With RPBE + transition-state theory with r2SCAN vibrations, we obtain for the Si vacancy on Si-terminated fluorite CoSi2(311) (ideal bulk truncation, energetically most favorable termination) (remark: the same calculation in r2SCAN missed its lab check on pure metals' adatoms; the vibrations may not be converged with the k-points; this ideal face wouldn't be stable in equilibrium) a log10 D_defect (cm²/s) at 300 °C, ∥ [0-11] of -7.0, a log10(δD_s / cm³ s⁻¹) at 100 °C along [0-11], stoichiometric crystal of -20.8, a log10(δD_s / cm³ s⁻¹) at 300 °C along [0-11], stoichiometric crystal of -17.6 and a log10(δD_s / cm³ s⁻¹) at 400 °C along [0-11], stoichiometric crystal of -16.7.
With LAK + defect scattering theory, we obtain for a Cu substitutional on Al in tetragonal Ru2Al3 (I4/mmm) (Al 4e site) (remark: not checked against measurements) a direction-averaged residual resistivity per atomic percent in the dilute limit of 18.4 μΩ cm per at.%.
Calculations on an Al substitutional on W in cubic WN (Pm-3m) with DFT (r2SCAN) (remark: not checked against measurements) yield an Al impurity formation energy, referenced to bulk Al and bulk W of 0.63 eV.
With r2SCAN-D4//ωB97X-D3(BJ), we obtain for dissociative electron attachment to gas-phase W(N2) giving W⁻ + N2 (remark: not checked against measurements; includes a large, rough spin-orbit shift; a ground state's spin is unsure) a 0 K thermochemical limit for the reaction of -0.15 eV.
With LAK on r2SCAN geometries, we obtain for the nearest metal to an H on metal at interstitial H (charge -1) in InGaZnO4 (amorphous) (remark: such values missed their lab check; a learned potential made the glass; some sites aren't minima in HSE06; some sites include a lasting rearrangement of the glass; most sites probably have a lower form) an absolute ⁷¹Ga C_Q (mean of 17 sites where that metal is Ga) of 19.5 MHz, a ⁷¹Ga QCC magnitude (C_Q), min. of 17 sites where the metal is Ga of 6.7 MHz, a maximum magnitude of C_Q(⁷¹Ga) over 17 such Ga sites of 37.0 MHz, a 1σ site-to-site scatter of the unsigned ⁷¹Ga quadrupole coupling C_Q (e²qQ/h) for 17 sites where the atom in question is Ga of 9.4 MHz, a size of the quadrupole coupling C_Q of ⁷¹Ga (mean over the 8 sites where it's bonded to 3 O and 1 H) of 19.5 MHz and a size of the quadrupole coupling C_Q of ⁷¹Ga (mean over the 7 sites where it's bonded to 4 O and 1 H) of 22.6 MHz.
With ωB97M(2)//PBE0-D3(BJ), we obtain for the gas-phase reaction GaH2(OiPr) → GaH2 + OiPr (remark: not checked against measurements) a ΔH_diss(298 K) of the bond of 408.0 kJ/mol.
With RPBE//rev-vdW-DF2, we obtain for the surface reaction H2O_ads → OH_ads + H_ads on IrAl(110), Al/Ir termination (remark: not checked against measurements) a reaction energy with each species adsorbed separately of -0.34 eV.
Calculations on solid Ru(C5H3BrI)(C5H5) (C5H3BrI has SMILES Brc1c[cH-]cc1I) (molecular crystal, space group P212121, 4 formula units per primitive cell, hypothetical packing copied from the Fe analogue) with r2SCAN+rVV10//rev-vdW-DF2 (remark: the same calculation in rev-vdW-DF2 missed its lab check on differences between like compounds; melting and decomposition are ignored) yield a log10 vapour pressure (Pa) at 25 °C of -1.7, a log10 vapour pressure (Pa) at 50 °C of -0.3, a log10 vapour pressure (Pa) at 100 °C of 1.9, a log10 vapour pressure (Pa) at 150 °C of 3.5 and a sublimation temperature T_sub at a vapour pressure of 1 mmHg of 380 K.
Calculations on F-43m 3C-SiC with P impurities filling 3.12% of the Si sites (N_P = 1.5×10²¹ cm⁻³) (periodic dopants in the neutral charge state, lattice vectors of the r2SCAN-relaxed undoped host, spin-orbit effects omitted) with TASK on r2SCAN geometries (remark: not checked against measurements) yield a ΔEV on doping (host-core aligned) of -0.055 eV, a band-unfolding weight of the VBM state of 99 %, a phosphorus character of the valence band edge of 0.8 %, a ΔE_CBM (doped minus undoped, host cores aligned) of -0.094 eV, a spectral weight retained by the conduction band edge of 99 % and a P-projected weight of the conduction-band edge of 4.5 %.
With optB88-vdW//rev-vdW-DF2, we obtain for the reaction cyclo[CH2CHCHCHCHCH]* → C6H6* + H* on Ru/Si-terminated CsCl-type RuSi(110) (remark: the same calculation in rev-vdW-DF2 missed its lab check) an ETS − EIS, with the adsorbed reactant as initial state of 0.76 eV.
With rev-vdW-DF2, we obtain for Ti(C10H19BN)Cl3 in solid form (P21/c phase, molecular solid, 4 formula units in each primitive cell) (remark: this method missed its lab check on differences between like compounds; this functional's sublimation energies depend on the pseudopotentials) an energy of sublimation in the static-lattice approximation of 119.0 kJ/mol, a Δ_subH at 298 K (approximated by static Δ_subE − 2RT) of 114.0 kJ/mol, an E(unrelaxed isolated molecule) − E(crystal per molecule) of 121.5 kJ/mol and a molecular relaxation energy (gas-phase minimum minus isolated molecule at its crystal geometry) of -2.5 kJ/mol.
With DFT-PBEsol, we obtain for S atom adsorption on the (111) surface of cubic Ag (Fm-3m) (S adsorbed in the fcc site at the terrace center, coordinated to 3 terrace Ag atoms, on unreconstructed stepped (557) with 14.1 Å terraces and close-packed, square-microfacet A steps, one S every 8.6 Å along the step direction) (remark: converged only to about 0.04 eV) a work function change relative to the clean surface of 0.26 eV.
Calculations on the gas-phase reaction B(OMe)3 + H2O → B(OH)(OMe)2 + MeOH with transition-state theory on ωB97M(2)//PBE0-D3(BJ) (remark: not checked against measurements; the barrier from the reactants' complex may be much higher) yield a log10 k_eff (s⁻¹) per molecule at 100 Pa co-reactant pressure and 200 °C of -8.2, a log10 k_eff (s⁻¹) per molecule at 100 Pa co-reactant pressure and 300 °C of -6.3 and a log10 k_eff (s⁻¹) per molecule at 100 Pa co-reactant pressure and 400 °C of -4.9.
Calculations on the mean line of the regular Si atoms inside the amorphous SiO2 in a stack of SiO2/Si(001) stack (structure 3) with r2SCAN ΔSCF on HSE06 geometries (remark: one small model of the interface; the frozen core made Si's shifts 12% too large in test molecules; includes this model's interface dipole) yield a core-level shift (CLS) of Si 2p from its mean binding energy at interior sites of the silicon layer of 4.29 eV.
With CCSD(T)//ωB97X-D3(BJ), we obtain for the gas-phase dissociative ionization e⁻ + CF3OCF3 → CF3O⁺ (much stretched) + CF3 + 2 e⁻ (parent molecule: bis(trifluoromethyl) ether) (remark: DFT may falsely share the charge between the ion's pieces) a 0 K thermochemical limit for the reaction of 17.41 eV.
Calculations on the reaction O-InMe2* + O3 → O-InMe(OOOMe)* (oxidant's insertion; following O-H* + InMe3 → O-InMe2* + CH4; the grafted In is bonded to one O and one OH of the surface) on hydroxylated α-cristobalite SiO2(101) with 4.9 single silanols per nm² (1.63 nm² surface cell) with rev-vdW-DF2//r2SCAN+rVV10 (remark: not checked against measurements) yield a reaction energy with the separated reactants as the zero of energy, to the product of -2.39 eV and an E_rxn at the most stable site found (product vs. separated reactants) of -2.68 eV.